monoclinic ordered Ta0.25Nb0.75O2 [P2/m] | SevenNet-l3i5 (machine-learned potential) | ΔHf -2.46 eV/atom
Cu2MgSiO4 [P-3m1] | SevenNet-0 (machine-learned potential) | ΔHf -1.38 eV/atom